single layer of NbOI₂-type NbOI₂, at +2% biaxial strain, in a form with the cell's two metals shifted opposite ways, on the polar form's lattice / PBEsol (remark: not checked against measurements) / energy relative to the polar form 4.96 meV per 8-atom cell
an NbOI2-type monolayer of NbOCl2, at +4% strain along the metal-oxygen chain axis with the other axis held, in a form with the cell's two metals shifted opposite ways, on the polar form's lattice / PBEsol (remark: not checked against measurements) / energy relative to the polar form 25.88 meV per 8-atom cell
1L-NbOBr₂ in the NbOI₂-type phase, at +4% strain along the halogen-bridged axis with the other axis held, in a form with the cell's two metals shifted opposite ways, on the polar form's lattice / r2SCAN (remark: not checked against measurements) / energy relative to the polar form 6.42 meV per 8-atom cell